PBEsol on HSE06 geometries predicts that S on Si's site next to Te on Si's site in diamond cubic Si (Fd-3m) (charge +1, spin 1/2, about Cs symmetry, nucleus: Si with 4 Si at 2.35 to 2.36 Å, 3.87 Å from the atom with the most spin) (remark: probably depends on the cell's size; sensitive to the k-mesh) has a spin density integrated over the atom's Voronoi cell of 0.008 electrons.
r2SCAN+rVV10//rev-vdW-DF2 gives cyclo[C(CH2CH3)(O)CHCCCH] adsorbed on Ir(100) (remark: the same calculation in rev-vdW-DF2 missed its lab check) a ΔEf (vs. CH4(g), H2O(g), H2(g)) of 7.07 eV.
r2SCAN+rVV10 predicts that the band of the O-H stretch of hydrogen-bonded OH bonded to Ga and In (one mode per cell) at the reacting site before the step O-GaMe2* + H2O → O-GaMe(OH)* + CH4 (earlier: GaMe3 binds at O-H and loses Me as CH4) on amorphous InGaZnO4 surface with 6.9 OH groups per nm² (slab model with a cell area of 1.2 nm²) (remark: one small patch, and a learned potential made the glass) has a bond length averaged over the stretching bonds of 0.983 Å, a bond-parallel Cartesian force constant k∥ between the two bonded atoms of 40.4 eV/Å² and a length of the H···O hydrogen bond of 1.86 Å.
HSE06+D3(BJ)//r2SCAN+rVV10 gives a single Pt adatom on monolayer 1T-PtSe2 (unreacted with the surface) (remark: the same calculation in r2SCAN+rVV10 missed its lab check; rests on an intact structure that is metastable against reacting with the surface) an Eb = E_slab + E_atom − E_slab+atom of 2.92 eV.
r2SCAN gives palladium monosilicide (No. 62) (MnP prototype, b < a < c setting, [001] tensile loading, other stresses relaxed to zero) a d_min(Pd–Si) at peak stress (neighbor pairs of the unstrained lattice) of 2.48 Å, a longest Pd-Si distance at maximum stress among pairs that are neighbours in the undeformed lattice of 2.76 Å, a shortest Pd–Pd bond length at peak stress among bonds present in the unstrained crystal of 2.88 Å, a length of the longest original Pd–Pd bond at the stress maximum of 3.08 Å, a shortest Si–Si bond length at peak stress among bonds present in the unstrained crystal of 2.6 Å and a length of the longest original Si–Si bond at the stress maximum of 2.60 Å.
r2SCAN+rVV10 on rev-vdW-DF2 geometries predicts that an ordered monolayer of the aminosilane C10H16F9NSi (O-H* + R-SiMe2(NMe2) → O-SiMe2R* + HNMe2, R = 1H,1H,2H,2H-perfluorohexyl) on 4H-SiC(0001), with one OH on each top Si atom (2.44 molecules per nm², 1 per cell) (remark: not checked against measurements; on the hexagonally stacked one of this polytype's two terraces) has an energy change per molecule on reaction of the gas with the uncoated surface (negative if energy is released) of -0.64 eV.
HSE06 predicts that C_Sb in ordered AlSb0.75As0.25 (No. 215) (ordered alloy) has a shortest C–Al separation, defect charge -1 of 2.03 Å and an off-centre displacement of the C atom at charge -1 of 0.02 Å.
PBEsol predicts that C_i in rock-salt magnesia (defect charge of +4) has a C–O distance to the 4 nearest O neighbors of 1.42 Å, a force constant k of the C–O stretch (4 nearest O atoms) of 10.6 eV/Å², a C–Mg distance to the 4 nearest Mg neighbors of 2.20 Å and a force constant k of the C–Mg stretch (4 nearest Mg atoms) of 7.6 eV/Å².
LAK on r2SCAN geometries predicts that an O atom (bonded to 2 Ga and 1 Zn; 3.69 Å from the defect) at interstitial H (charge +1; as a hydroxyl; nearest metals Ga at 2.2 Å, Ga at 2.4 Å, Zn at 2.5 Å, Zn at 2.7 Å and Zn at 2.9 Å) in non-crystalline Ga-Zn oxide of metal composition Ga:Zn = 1:2 (remark: such values missed their lab check; a learned potential made the glass) has a C_Q(¹⁷O) of 4.23 MHz.
HSE06 on r2SCAN geometries gives a Zn atom (bonded to 4 O; 3.86 Å from the defect) at an O vacancy (charge +2; the missing O was bonded to 4 Zn; nearest metals Zn at 2.3 Å, Zn at 2.4 Å, Zn at 2.6 Å, Zn at 3.3 Å and Zn at 3.4 Å) in non-crystalline Ga-Zn oxide of metal composition Ga:Zn = 1:5 (remark: such values missed their lab check; a learned potential made the glass) a ⁶⁷Zn quadrupolar coupling constant C_Q of 19.8 MHz.
PBEsol on r2SCAN geometries predicts that Zn_N in tantalum nitride (Ta5N6) (No. 193) (remark: not checked against measurements) has a defect formation energy of dissolved Zn, chemical potentials set by bulk Zn and N2 of 3.98 eV.
r2SCAN+rVV10 gives the etch step (*O)SiF3 + CF4(g) → *OCF3 + SiF4(g) (CF4 breaking the last Si-O back bond; once the site has reacted with 1 HF) on F-covered SiO2(0001) (α-quartz, 9.7 F/nm²) (lateral cell size: 1.44 nm²) (remark: charges from the smooth valence density) a Bader charge QB (reacting O, TS) of -1.54 e, a Bader charge QB (reacting Si, TS) of 3.31 e, a Bader charge QB (reacting C, TS) of 2.64 e and a Bader charge QB (reacting F, TS) of -0.83 e.
LDA on rescaled PBEsol geometries gives the [11-2]-oriented open step on the nitrogen-terminated (111) face of titanium mononitride (No. 225) ((243) vicinal surface, unreconstructed, single-layer step, terrace 8.9 Å, second-lowest edge termination in PBEsol at midway chemical potentials, lowest-coordinated atom N with 2 neighbours, zero net excess relative to bulk and terraces) (remark: such dipoles came out smaller than the few measured ones) a dipole moment per step-edge period μ_step (positive for a work function decrease) of 0.710 D.
r2SCAN ΔSCF on r2SCAN+rVV10 geometries gives an N atom (bonded to 2 C, and to Zr of the surface) of intact adsorbed imidazole on hydroxylated monoclinic ZrO2(-111) surface (4.5 bridging OH/nm²) (adsorption density 0.75 nm⁻²) (remark: its lab check passed, but had no case like this) an EB(N 1s) (adsorbate-free surface E_vac = 0, calibrated to one experimental line) of 404.35 eV.
binary-encounter-Bethe (BEB) theory on G0W0 levels//ωB97X-D3(BJ) gives gaseous NiPr (name: isopropylnitrene) (remark: not checked against measurements) a total ionisation cross section σ_ion for 100 eV electrons of 10.0 Å², a total ionisation cross section σ_ion for 200 eV electrons of 8.02 Å², a total ionisation cross section σ_ion for 500 eV electrons of 4.73 Å² and a total ionisation cross section σ_ion for 1000 eV electrons of 2.87 Å².
r2SCAN with HSE06 band edges predicts that Pd_Al in Al7BN8 (No. 8) (ordered alloy, Wyckoff position 4b, coordinated by 4 N at an average distance of 1.90 Å) has a zero-phonon line for electron capture in charge state 0 of 2.57 eV, a lattice relaxation energy for electron capture by the 0 charge state of 0.66 eV, a mean phonon energy ħω for electron capture at q = 0 of 82 meV, a Huang–Rhys factor (lower bound) for electron capture in the 0 charge state of 8.0, a classical CC-diagram barrier to nonradiative electron trapping by a defect of charge 0 of 1.39 eV and a full width at half maximum of the emission band at 300 K for electron capture at charge 0 of 0.57 eV.
r2SCAN with semicore states predicts that a Ga atom (bonded to 4 O at 1.83 to 1.93 Å) in amorphous mixed oxide of indium, gallium and zinc in the atomic proportions 1:3:6 (quenched structure 6, no defects) (remark: such values missed their lab check; a learned potential made the glass) has a NQCC C_Q for Ga-71 of 15.2 MHz.
rev-vdW-DF2 gives an ordered monolayer of the amine C12H27N (R-NH2 → RNH2*, R = dodecyl) on clean β-Ga2O3 (010) surface (2.91 molecules/nm², 2 per cell) (remark: this kind of calculation missed its lab check; includes a rearrangement of the surface) a monolayer height, measured from the uncoated surface's highest atom to the molecules' highest atom with H omitted of 9.5 Å.
HISS predicts that a •O≡Hf3 center near the interface of a-HfO2 with single-layer MoS2 (1.4 Å into the amorphous HfO2 from interface 2, total charge 0, reaction: O-H → bare O + H on a nearby anion) (remark: one path at one site in one model; not checked against measurements) has a forward energy barrier of 0.35 eV, a back-reaction barrier, Eb,rev of 0.46 eV and an energy change of the reaction (products minus reactants) of -0.12 eV.
r2SCAN predicts that amorphous Si2N2O with one added Ca atom (total cell charge 0, mean over cells of the lowest-energy site) (remark: a learned potential made the glass; the guest binds to a flaw of the glass in some cells) has a q_Bader(Ca) of 1.58 e and a total magnetic moment of 0.0 μ_B.
harmonic transition-state theory on r2SCAN+rVV10//rev-vdW-DF2 predicts that H loss from adsorbed HCHO to give HCO* and H* on Rh(111) after preadsorption of 1.9 C5H5 per nm² (periodic surface cell of 1.57 square nanometres) (remark: the same calculation in rev-vdW-DF2 missed its lab check on clean surfaces' barriers; any barrier to entering the layer is left out; the slab's lower magnetic state isn't used) has a common logarithm of the reaction probability per surface collision from the gas phase at 300 °C, layer blocking not included of 0.0.
ωB97M-V/SMD//B3LYP-D4 predicts that the first transition state in the aqueous oxidation of the Si-H bond of Si(SiH3)(OH)2-H (a cluster model of silicon) by H2O2 with NH3 (3 further explicit waters, etchant at 1 mol/L, its parts already together, multistep oxidation; at this point: Si-O forms) has a Wiberg bond order between the central Si and the leaving H of 0.83, an intrinsic atomic orbital partial charge on the central silicon atom of 1.21 e, an IAO charge on the leaving H of -0.25 e and a Wiberg bond index of the forming Si–O bond of 0.18.
G0W0@ωB97X-D3(BJ)//ωB97X-D3(BJ) predicts that gaseous SiF2(SH) (name: difluoro(sulfanyl)silicon) (remark: not checked against measurements) has an EB of occupied level 1 (numbered from the HOMO, degenerate levels grouped) of 9.5 eV, an EB of occupied level 2 (numbered from the HOMO, degenerate levels grouped) of 10.9 eV, an EB of occupied level 3 (numbered from the HOMO, degenerate levels grouped) of 11.1 eV, an EB of occupied level 4 (numbered from the HOMO, degenerate levels grouped) of 13.1 eV, an EB of occupied level 5 (numbered from the HOMO, degenerate levels grouped) of 13.7 eV and an EB of occupied level 6 (numbered from the HOMO, degenerate levels grouped) of 14.9 eV.
HSE06-D3//r2SCAN+rVV10 gives W(NtBu)2(NMe2)2 adsorbed on fluorinated rutile TiO2(110), with 5.2 terminal F and 5.2 bridging F per nm² (not dissociated, surface concentration 0.65E14 cm-2) (remark: not checked against measurements; its spin isn't that in which it was relaxed; the program warned about an electronic state; the gap nearly closes, so it's sensitive to the cell and method; depends on the slab's thickness; the surface is metastable, as it has a lower form) an adsorption energy E_ads (negative = exothermic) of -0.90 eV.
PBE0-D3(BJ)/SMD//B3LYP-D4 gives neutral hydrolysis in water of the Ge–O bond in the Ge silicate cluster model GeF3–OSi(OH)3 (associative mechanism, in pure water, 3 extra water molecules treated explicitly) (remark: this method missed its lab check; in ωB97M-V/SMD it lies below a neighboring minimum, so is no barrier from that side) a fourth transition-state free energy with respect to infinitely separated reactants (hydrogen transfer, 25 °C) of -17.0 kJ/mol.
harmonic transition-state theory on r2SCAN+rVV10//rev-vdW-DF2 predicts that the reaction Cu(cod)* → Cu* + cod* on Al/Cu-terminated η2-CuAl(001) (axes b < c < a) (cod: 1,5-cyclooctadiene) (remark: the same calculation in rev-vdW-DF2 missed its lab check on barriers) has a 200 °C forward rate constant, log10(k/s⁻¹) of -2.5, a 300 °C forward rate constant, log10(k/s⁻¹) of 0.2, a 400 °C forward rate constant, log10(k/s⁻¹) of 2.2 and a lg(k_rev/s⁻¹) at 300 °C, site-normalised, unit coverages of 5.4.
r2SCAN on r2SCAN+rVV10 geometries predicts that an N atom (in N2, which has no bond to the surface; bonded to N; one of 2 alike) of reacted N2O (split into N2 (with no bond to the surface) and O (on P)) on bare InP (110) substrate (adsorption density 0.68 nm⁻²) (remark: other products may be lower; less sure, as electrons probably drifted into a level that the hole pulls down; a charge-transfer final state, so the main line may lie higher) has a Bader charge of N with the core hole (hole charge included) of -0.55 e and a gain in QTAIM electron population of the adsorbate due to the core hole (exaggerates the charge transfer) of 0.66.
HSE06 on r2SCAN+rVV10 geometries gives non-polar orthorhombic (Pbcn) HfO2 with Ca on 3.12% of the cation sites and Mo on 3.12% of the cation sites (stress-free, one quasi-random Hf30CaMoO64 cell) (remark: not checked against measurements) a HOMO offset relative to the polar orthorhombic Pca2_1 phase, with levels aligned at the anions of -0.36 eV and a CBO with respect to the polar Pca21 phase, aligned at the anions of 0.26 eV.
ωB97M-V//r2SCAN+rVV10 predicts that the ligand transfer F* + AlCl2(CH3) → Cl* + AlFCl(CH3), which hands Cl to a top Hf atom (originally bonded to 5 F and 3 O) on F-covered monoclinic HfO2(-111), 18.3 F atoms/nm² (in-plane supercell area: 1.31 nm2) (remark: not checked against measurements; other bonds change too; the starting site has a lower form; the surface is metastable, as it has a lower form) has an overall reaction energy, separated reactants to separated products of 0.45 eV, a ΔE_rxn (separated reactants → adsorbed products, before desorption) of -0.03 eV and a product desorption energy of 0.48 eV.
r2SCAN predicts that an α-In2Se3-type monolayer of AlGaSe2Te (Se-Al-Te-Ga-Se from the bottom) (the polar form is the one with its fourfold metal below, in the reversed form with its fourfold metal above, on the polar form's lattice) (remark: not checked against measurements; the polar form is unstable) has a valence-band maximum (VBM) vs. vacuum above the slab of -4.416 eV and a CBM energy referenced to the top-surface vacuum level of -4.034 eV.
HSE06 predicts that As on N's site next to Li on Ga's site in wurtzite GaN (P63mc) (charge +1, spin 1/2, about C1 symmetry, nucleus: Ga with 3 N at 1.91 to 1.94 Å and 1 As at 2.46 Å, 2.46 Å from the atom with the most spin) (remark: a lower, rearranged state exists; the isotropic part lacks core polarization) has a gallium-69 hyperfine parameter along the principal axis of weakest coupling of 21.2 MHz, a ⁶⁹Ga A-tensor eigenvalue of intermediate magnitude of 21.4 MHz and a largest-magnitude principal value of the ⁶⁹Ga hyperfine tensor of 73.5 MHz.
r2SCAN gives an In atom (bonded to 5 O; to 6 O without the defect; 3.89 Å from the defect) at an O vacancy holding two H (charge +2; as one H on metal and a hydroxyl; the missing O was bonded to 2 In and 2 Ga; nearest metals Ga at 1.8 Å, Ga at 1.9 Å, In at 2.7 Å, In at 3.2 Å and Ga at 3.5 Å) in non-crystalline In-Ga oxide of metal composition In:Ga = 2:1 (remark: such values missed their lab check, which had only other elements; a learned potential made the glass; includes a lasting rearrangement of the glass) a ¹¹⁵In NMR quadrupolar coupling parameter C_Q of 149 MHz and an EFG tensor asymmetry of 0.51.